## CaCoSn (P4/nmm)
HSE06 results
volume: 24.1 Å³ per atom